Simulation summary

DFT-PBEsol predicts that GaAlPSb (space group P3m1) has a calculated band gap of 0.00 eV.

HSE06@PBE predicts that the ZnCdS2(11-20) surface (space group R3m) (8.0 Å slab) has an E_vac − E_CBM of 3.86 eV.